DFT results

We ran r2SCAN+rVV10 on Im-3m Fe(110) on P3121 Te(10-10), fit 2 (remark: this method failed a lab check: work of separation) and found that its work of separation is 2.18 J m-2. We ran r2SCAN+rVV10 with HSE06 band edges on HfO<sub>2</sub>(111) (Fm-3m)/MgSiAs<sub>2</sub>(100) (I-42d) and found that its valence band offset of HfO<sub>2</sub> with respect to MgSiAs<sub>2</sub> is -4.02 eV and its conduction band offset of HfO<sub>2</sub> with respect to MgSiAs<sub>2</sub> is -0.340 eV. We ran r2SCAN+rVV10 on the Hf<sub>3</sub>AlN(021) (Cmcm)/Au(100) (Fm-3m) interface, coincidence cell 3 and found that its work of separation is 4.00 J m-2, its shortest interatomic distance across the interface is 2.51 angstrom and its ΔΦ (Hf<sub>3</sub>AlN relative to Au) is -0.894 eV. When Pnma SrSnO3(001) on Pna21 BiInO3(100) is calculated with r2SCAN+rVV10, the work of separation is 2.57 J m-2, the shortest interatomic distance across the interface is 2.05 angstrom and the interface dipole barrier is -0.343 eV. When HgI2 on MoSi2N4 is calculated with r2SCAN+rVV10 with HSE06 band edges, the conduction band offset of HgI<sub>2</sub> with respect to MoSi<sub>2</sub>N<sub>4</sub> is -0.330 eV. We ran r2SCAN+rVV10 on the TaGe<sub>2</sub>(0001) (P6<sub>2</sub>22)/Mg<sub>4</sub>Ta<sub>2</sub>O<sub>9</sub>(0001) (P-3c1) interface and found that its shortest interatomic distance across the interface is 2.16 angstrom and its interface dipole barrier is 2.16 eV. When 1L-MgBr<sub>2</sub>/1L-antimonene is calculated with r2SCAN+rVV10 with HSE06 band edges (remark: this method failed a lab check: barrier for holes), the valence band offset of antimonene with respect to MgBr<sub>2</sub> is 3.22 eV. When Fm-3m NdSe(100) on I-42d CdSiAs2(101) is calculated with r2SCAN+rVV10, the shortest interatomic distance across the interface is 2.89 angstrom and the interface dipole barrier is -1.99 eV. When the Al(111) (Fm-3m)/BeSiN<sub>2</sub>(010) (Pna2<sub>1</sub>) interface is calculated with r2SCAN+rVV10, the shortest interatomic distance across the interface is 1.92 angstrom and the interface dipole barrier is 0.211 eV. We ran r2SCAN+rVV10 on the BaMg<sub>2</sub>P<sub>2</sub>(0001) (P-3m1)/CdS(11-20) (P6<sub>3</sub>mc) interface, coincidence cell 2 and found that its work of separation is 0.808 J m-2, its shortest interatomic distance across the interface is 2.44 angstrom and its interface dipole barrier is -1.54 eV. When the ZnSiAs<sub>2</sub>(101) (I-42d)/WS<sub>2</sub>(0001) (P6<sub>3</sub>/mmc) interface is calculated with r2SCAN+rVV10, the work of separation is 0.204 J m-2, the shortest interatomic distance across the interface is 2.95 angstrom and the interface dipole barrier is 0.0492 eV. When Al<sub>0.4375</sub>Ga<sub>0.5625</sub>Sb/ZnSe<sub>0.125</sub>Te<sub>0.875</sub>, coherently strained to (110)-oriented GaSb is calculated with HSE06+SOC (remark: this method failed a lab check: barrier for electrons), the conduction band offset of ZnSe<sub>0.125</sub>Te<sub>0.875</sub> with respect to Al<sub>0.4375</sub>Ga<sub>0.5625</sub>Sb is -0.0363 eV. We ran r2SCAN+rVV10 with HSE06 band edges on MgI2 on InSe and found that its conduction band offset of MgI<sub>2</sub> with respect to InSe is 1.56 eV. When NiAl(110) on Ti-ended CaTiO3(010) (orthorhombic perovskite structure) is calculated with r2SCAN+rVV10 with HSE06 band edges, the n-type Schottky barrier height is 0.436 eV. When Heusler Co<sub>2</sub>FeSi(331) surface is calculated with r²SCAN, the vacuum work function is 4.4 eV. When the HfRu(110) (Pm-3m)/RbO(011) (Immm) interface is calculated with r2SCAN+rVV10, the shortest interatomic distance across the interface is 1.96 angstrom and the interface dipole barrier is 4.00 eV. We ran r2SCAN+rVV10 with HSE06 band edges on ZnGa2S4(100) (I-4) on top of Cu2ZnGeS4(001) (I-42m) and found that its valence band offset of ZnGa<sub>2</sub>S<sub>4</sub> with respect to Cu<sub>2</sub>ZnGeS<sub>4</sub> is -2.95 eV and its conduction band offset of ZnGa<sub>2</sub>S<sub>4</sub> with respect to Cu<sub>2</sub>ZnGeS<sub>4</sub> is -1.04 eV. When the TiSi(001) (Pnma)/Ge<sub>4</sub>As<sub>2</sub>Te<sub>7</sub>(0001) (R-3m) interface is calculated with r2SCAN+rVV10, the shortest interatomic distance across the interface is 2.71 angstrom and the interface dipole barrier is -0.376 eV. We ran r2SCAN+rVV10 on the Nb<sub>3</sub>Ge(100) (Pm-3n)/YIr<sub>2</sub>(100) (Fd-3m) interface and found that its work of separation is 5.43 J m-2, its shortest interatomic distance across the interface is 2.59 angstrom and its ΔΦ (Nb<sub>3</sub>Ge relative to YIr<sub>2</sub>) is -1.03 eV. We ran r²SCAN on CoNi<sub>3</sub>Si<sub>4</sub> in Pm and found that its G is 92 GPa and its elastic modulus (E) is 237 GPa. We ran r2SCAN+rVV10 on the ZrH<sub>2</sub>(112) (I4/mmm)/SnO(001) (P4/nmm) interface and found that its shortest interatomic distance across the interface is 2.84 angstrom and its interface dipole barrier is -0.577 eV. We ran r2SCAN+rVV10 on the Au(111) (Fm-3m)/OsP<sub>2</sub>(001) (Pnnm) interface (remark: this method failed a lab check: work of separation) and found that its work of separation is 2.43 J m-2. We ran r2SCAN+rVV10 with HSE06 band edges on CuSbS<sub>2</sub>(001) (Pnma)/SrTiO<sub>3</sub>(100) (Pm-3m) and found that its valence band offset of CuSbS<sub>2</sub> with respect to SrTiO<sub>3</sub> is 0.360 eV and its conduction band offset of CuSbS<sub>2</sub> with respect to SrTiO<sub>3</sub> is -1.34 eV. When P63/mmc Mg(0001) on Fm-3m Rb2Se(111) is calculated with r2SCAN+rVV10 (remark: this method failed a lab check: work of separation), the work of separation is 0.266 J m-2.